Crystal; Space group; Functional; Remark; Alloy formation enthalpy from the Cmmm parent compounds Ti₃MoGa₂ and Hf₃MoGa₂ [meV/atom]
ordered Hf₂.₅Ti₀.₅MoGa₂; Cm, monoclinic; optB88-vdW; doubtful: it includes the strain energy of another functional's geometry; 18.75